Simulation summary

According to transition-state theory with Eckart tunneling on ωB97M-V//ωB97X-D3(BJ), the gas-phase ligand exchange Cu(iPr-amd) + SiH3N(CH3)2 → Cu(N(CH3)2) + SiH3N(C(CH3)(NCH(CH3)2))(CH(CH3)2) (iPr-amd: N,N'-diisopropylacetamidinate) (remark: not checked against measurements; in ωB97M-V at 300 °C it's limited by the products' separation, so only an upper bound; overstated, as the saddle lies below the reactants) has a log10 of the high-pressure-limit rate constant (cm³ molecule⁻¹ s⁻¹) at 100 °C of -21.9, a log10 of the high-pressure-limit rate constant (cm³ molecule⁻¹ s⁻¹) at 200 °C of -19.3, a log10 of the high-pressure-limit rate constant (cm³ molecule⁻¹ s⁻¹) at 300 °C of -17.6 and a log10 of the high-pressure-limit rate constant (cm³ molecule⁻¹ s⁻¹) at 400 °C of -16.4.
At the HISS level, an interstitial O2 molecule in amorphous In-Ga-Zn oxide (In:Ga:Zn = 10:1:1) (remark: a learned potential made the glass; not checked against measurements, and a related check on crystals missed) shows a standard deviation over sites beside voids of the effective correlation energy U of 0.42 eV.
According to LDA on r2SCAN+rVV10 geometries, an unsupported (100) thin film of I41/amd anatase TiO₂ with a thickness of 4 metal-atom layers (zero adsorbate coverage) (remark: not checked against measurements; these methods wrongly put other TiO2 phases below rutile) has a ΔE vs. bulk rutile (P42/mnm) of 430.3 meV per cation and an energy of the parent bulk crystal relative to bulk rutile (P42/mnm) of -35.8 meV per cation.
According to CCSD(T)//ωB97X-D3(BJ), the gas-phase dissociative electron attachment e⁻ + Hdmae → (CH3)2NCHCH2OH⁻ + H (parent molecule: 2-dimethylaminoethanol) (remark: not checked against measurements) has a thermochemical threshold at 0 K of 3.61 eV.